According to HSE06, the Liᵢ defect in ordered GeSe₀.₇₅S₀.₂₅ (space group P-1) (an ordered alloy) has a closest lithium–sulfur distance, charge state +1 of 2.33 angstrom.